DFT-PBEsol run on LaGe2NbO8 [#119] finished: shear modulus (VRH average) = 63.27 GPa, E_Hill = 169.3 GPa, elastic stiffness constant C11 = 304.0 GPa, elastic stiffness constant C12 = 58.93 GPa, elastic stiffness constant C13 = 119.4 GPa, elastic stiffness constant C33 = 398.8 GPa
GFN1-xTB (tight binding) run on ordered Ge0.7Sn0.1Si0.2 [#44] finished: shear modulus (VRH average) = 34.23 GPa, E_Hill = 88.55 GPa, maximum phonon frequency at Γ (simulation cell) = 328.3 cm⁻¹, formation energy referenced to the Cm phases of Ge7Si3 and Ge7Sn3 = 11.75 meV per atom, Poisson's ratio νH in the Hill approximation = 0.294, empirical-model Hv = 5.168 GPa
PET-OMAD-S (machine-learned potential) run on ordered YIn0.5Ga1.5N3 [#157] finished: shear modulus (VRH average) = 42.42 GPa, E_Hill = 115.4 GPa, maximum phonon frequency at Γ (simulation cell) = 645.5 cm⁻¹, formation energy referenced to the P3m1 phases of InGaN2 and YGaN2 = 2.560 meV per atom, Poisson's ratio νH in the Hill approximation = 0.360, polycrystalline longitudinal sound velocity = 5.827 km/s
PET-OMAD-S (machine-learned potential) run on CuAu-ordered Ga2SbAs [P-4m2] finished: shear modulus (VRH average) = 32.73 GPa, E_Hill = 81.55 GPa, formation energy referenced to the F-43m phases of GaSb and GaAs = 23.11 meV per atom
PET-OMAD-S (machine-learned potential) run on ordered PtGe0.5Si0.5 [#31] finished: shear modulus (VRH average) = 59.36 GPa, E_Hill = 160.0 GPa, Poisson's ratio νH in the Hill approximation = 0.348, polycrystalline longitudinal sound velocity = 4.395 km/s, speed of sound (shear waves, polycrystal) = 2.125 km/s, Debye temperature (elastic) = 285.2 K
MACE-MPA-0 (machine-learned potential) run on lithium thallium germanide LiTlGe [#186] finished: shear modulus (VRH average) = 4.57 GPa, E_Hill = 13.06 GPa, elastic stiffness constant C11 = 42.00 GPa, elastic stiffness constant C12 = 36.18 GPa, elastic stiffness constant C13 = 24.44 GPa, elastic stiffness constant C33 = 32.87 GPa
PET-MAD-S 1.6 (machine-learned potential) run on ordered Zr0.5Ti0.5GeSi [#5] finished: shear modulus (VRH average) = 76.48 GPa, E_Hill = 186.4 GPa, Poisson's ratio νH in the Hill approximation = 0.219, polycrystalline longitudinal sound velocity = 6.055 km/s, speed of sound (shear waves, polycrystal) = 3.632 km/s, Debye temperature (elastic) = 472.2 K
PET-OMat-S (machine-learned potential) run on intermetallic Co2PdPt3Ni2 [#38] finished: shear modulus (VRH average) = 89.69 GPa, E_Hill = 230.2 GPa, maximum phonon frequency at Γ (simulation cell) = 236.6 cm⁻¹, formation energy referenced to the Cmmm phases of CoPt2Ni and CoPd2Ni = -6.173 meV per atom, Poisson's ratio νH in the Hill approximation = 0.283, polycrystalline longitudinal sound velocity = 4.534 km/s
MACE-MPA-0+D3(BJ) (machine-learned potential) run on ordered LiTa0.75Nb0.25O3 [#146] finished: shear modulus (VRH average) = 83.28 GPa, E_Hill = 204.3 GPa, maximum phonon frequency at Γ (simulation cell) = 899.8 cm⁻¹, formation energy referenced to the R3c phases of LiTaO3 and LiNbO3 = -4.242 meV per atom, Poisson's ratio νH in the Hill approximation = 0.226, polycrystalline longitudinal sound velocity = 5.930 km/s
PET-OMat-S (machine-learned potential) run on K4BrCl3 [Im-3m] finished: shear modulus (VRH average) = 8.05 GPa, E_Hill = 20.97 GPa, maximum phonon frequency at Γ (simulation cell) = 127.1 cm⁻¹, formation energy referenced to the Pm-3m phases of KCl and KBr = 6.654 meV per atom, Poisson's ratio νH in the Hill approximation = 0.302, polycrystalline longitudinal sound velocity = 3.432 km/s
PET-OMat-S (machine-learned potential) run on ordered Cs2Zn0.5Hg0.5Cl4 [#6] finished: shear modulus (VRH average) = 2.88 GPa, E_Hill = 7.55 GPa, maximum phonon frequency at Γ (simulation cell) = 270.6 cm⁻¹, formation energy referenced to the P21 phases of Cs2HgCl4 and Cs2ZnCl4 = 1.490 meV per atom, Poisson's ratio νH in the Hill approximation = 0.309, polycrystalline longitudinal sound velocity = 1.779 km/s
SevenNet-0 (machine-learned potential) run on Al4GeO8 [#12] finished: shear modulus (VRH average) = 88.22 GPa, E_Hill = 224.5 GPa, Poisson's ratio νH in the Hill approximation = 0.273, polycrystalline longitudinal sound velocity = 8.547 km/s, speed of sound (shear waves, polycrystal) = 4.779 km/s, Debye temperature (elastic) = 730.2 K
SevenNet-0 (machine-learned potential) run on YSi2TaO8 [I-4] finished: shear modulus (VRH average) = 83.21 GPa, E_Hill = 217.8 GPa, elastic stiffness constant C11 = 349.1 GPa, elastic stiffness constant C12 = 156.0 GPa, elastic stiffness constant C13 = 121.5 GPa, elastic stiffness constant C33 = 249.1 GPa
DFT-PBEsol run on ordered In0.5Ga0.5Sb [#156] (remark: doubtful: the k-mesh, or the interpolation on it, may be too coarse) finished: shear modulus (VRH average) = 23.59 GPa, E_Hill = 60.41 GPa, elastic stiffness constant C11 = 78.39 GPa, elastic stiffness constant C12 = 31.50 GPa, elastic stiffness constant C13 = 24.07 GPa, elastic stiffness constant C33 = 97.11 GPa
MACE-MPA-0 (machine-learned potential) run on intermetallic NbCoPb [#216] finished: shear modulus (VRH average) = 68.88 GPa, E_Hill = 182.3 GPa, elastic stiffness constant C11 = 291.0 GPa, elastic stiffness constant C12 = 112.0 GPa, elastic stiffness constant C44 = 57.76 GPa
DFT-PBEsol run on Hg3Zn3Se5Te [#156] finished: shear modulus (VRH average) = 17.17 GPa, E_Hill = 46.51 GPa, elastic stiffness constant C11 = 72.56 GPa, elastic stiffness constant C12 = 41.37 GPa, elastic stiffness constant C13 = 38.36 GPa
DFT-PBE run on cubic double perovskite strontium magnesium tungstate finished: shear modulus (VRH average) = 81.91 GPa, E_Hill = 203.3 GPa, elastic stiffness constant C11 = 233.7 GPa, elastic stiffness constant C12 = 79.31 GPa, elastic stiffness constant C44 = 85.20 GPa
MEAM (force field) run on PdNi3 [Pmmm] finished: shear modulus (VRH average) = 75.44 GPa, E_Hill = 199.5 GPa, Poisson's ratio νH in the Hill approximation = 0.322, polycrystalline longitudinal sound velocity = 5.437 km/s, speed of sound (shear waves, polycrystal) = 2.784 km/s, Debye temperature (elastic) = 405.0 K
SevenNet-0 (machine-learned potential) run on HgSnCO [#160] finished: shear modulus (VRH average) = 39.85 GPa, E_Hill = 106.6 GPa, elastic stiffness constant C11 = 177.6 GPa, elastic stiffness constant C12 = 86.32 GPa, elastic stiffness constant C13 = 69.00 GPa, elastic stiffness constant C33 = 179.2 GPa
MACE-MPA-0 (machine-learned potential) run on silicon finished: shear modulus (VRH average) = 49.13 GPa, E_Hill = 123.9 GPa, elastic stiffness constant C11 = 127.3 GPa, elastic stiffness constant C12 = 65.88 GPa, elastic stiffness constant C44 = 67.29 GPa, Poisson's ratio νH in the Hill approximation = 0.261; vs experiment: shear modulus = 65 GPa (single crystal, approximate), Young's modulus = 179 GPa, C11 = 165.7 GPa (single crystal, 293 K, ultrasonic), C12 = 63.9 GPa (diamond, 300 K), C44 = 79.57 GPa (single crystal, 298 K), Poisson's ratio = 0.22 (diamond, single crystal)
PET-OMat-S (machine-learned potential) run on Al6AsP2Sb3 [Cm] finished: shear modulus (VRH average) = 32.21 GPa, E_Hill = 81.62 GPa, maximum phonon frequency at Γ (simulation cell) = 396.4 cm⁻¹, formation energy referenced to the R3m phases of Al2AsSb and Al2PSb = -0.857 meV per atom
PET-OMat-S (machine-learned potential) run on intermetallic Mg2NiZnSn2 [#160] finished: shear modulus (VRH average) = 28.23 GPa, E_Hill = 72.85 GPa, elastic stiffness constant C11 = 97.21 GPa, elastic stiffness constant C12 = 40.03 GPa, elastic stiffness constant C13 = 37.65 GPa, elastic stiffness constant C33 = 96.69 GPa
MACE-MPA-0 (machine-learned potential) run on Ge4TeS3 [Pm-3m] finished: shear modulus (VRH average) = 34.27 GPa, E_Hill = 87.51 GPa, maximum phonon frequency at Γ (simulation cell) = 165.7 cm⁻¹, Poisson's ratio νH in the Hill approximation = 0.277, polycrystalline longitudinal sound velocity = 4.790 km/s, speed of sound (shear waves, polycrystal) = 2.662 km/s
MACE-MPA-0 (machine-learned potential) run on ordered MgHf0.5Ti0.5O3 [#123] finished: shear modulus (VRH average) = 71.64 GPa, E_Hill = 190.2 GPa, elastic stiffness constant C11 = 275.2 GPa, elastic stiffness constant C12 = 178.7 GPa, elastic stiffness constant C13 = 100.6 GPa, elastic stiffness constant C33 = 346.6 GPa
MACE-MPA-0 (machine-learned potential) run on Ti2As2O [Cmcm] finished: shear modulus (VRH average) = 14.91 GPa, E_Hill = 39.49 GPa, maximum phonon frequency at Γ (simulation cell) = 504.8 cm⁻¹, Poisson's ratio νH in the Hill approximation = 0.324, polycrystalline longitudinal sound velocity = 3.977 km/s, speed of sound (shear waves, polycrystal) = 2.030 km/s
PET-OMAD-S (machine-learned potential) run on Hf6NbN7 [R-3m] finished: shear modulus (VRH average) = 155.8 GPa, E_Hill = 388.7 GPa, elastic stiffness constant C11 = 451.1 GPa, elastic stiffness constant C12 = 135.4 GPa, elastic stiffness constant C13 = 182.8 GPa, elastic stiffness constant C33 = 401.6 GPa
MACE-MPA-0 (machine-learned potential) run on AlB2N2P [#44] finished: shear modulus (VRH average) = 74.67 GPa, E_Hill = 193.9 GPa, Poisson's ratio νH in the Hill approximation = 0.298, polycrystalline longitudinal sound velocity = 9.008 km/s, speed of sound (shear waves, polycrystal) = 4.829 km/s, Debye temperature (elastic) = 763.5 K
PET-MAD-S 1.6 (machine-learned potential) run on Zn6Se2STe3 [#157] finished: shear modulus (VRH average) = 26.46 GPa, E_Hill = 68.32 GPa, maximum phonon frequency at Γ (simulation cell) = 289.3 cm⁻¹, formation energy referenced to the P3m1 phases of Zn2SeTe and Zn2STe = -1.023 meV per atom
MACE-MPA-0 (machine-learned potential) run on lanthanum gallium aluminum arsenide La2GaAl2As [#44] finished: shear modulus (VRH average) = 40.71 GPa, E_Hill = 102.0 GPa
PET-OMat-S (machine-learned potential) run on intermetallic Fe3Ni5 [#10] finished: shear modulus (VRH average) = 112.0 GPa, E_Hill = 292.4 GPa
SevenNet-l3i5 (machine-learned potential) run on ordered CdHg2SnTe3.5S0.5 [#139] finished: shear modulus (VRH average) = 18.24 GPa, E_Hill = 48.26 GPa, maximum phonon frequency at Γ (simulation cell) = 167.7 cm⁻¹
DFT-PBE run on ordered Al0.75In0.25P [#215] finished: shear modulus (VRH average) = 42.22 GPa, E_Hill = 107.1 GPa, formation energy referenced to the F-43m phases of InP and AlP = 11.75 meV per atom, Poisson's ratio νH in the Hill approximation = 0.268, empirical-model Hv = 6.376 GPa, polycrystalline longitudinal sound velocity = 6.665 km/s